the SrCuBi(0001) surface in No. 194 was studied in RPBE (remark: on (0001), next to Bi, Cu and Sr), where its E_ads(dissociated O2, adjacent fragments, RPBE) equals -4.65 eV.

The (110) surface of HfCu in P4/nmm was studied in RPBE (remark: on (110), next to Hf), where its E_ads(dissociated O2, adjacent fragments, RPBE) equals -9.38 eV.